DFT results

Crystal & Space group & System & Functional & Average DOS within approximately ±0.2 eV of the Fermi level [states/eV per atom] & Spin polarisation of the electronic states near the Fermi level [%] & Maximum local spin moment [μB] \\
\hline
AlB2V2 & Cmmm, no. 65 & same cell size and shape as Mn2AlB2 & DFT-PBEsol & 0.871 & -0.17 & 0.179 \\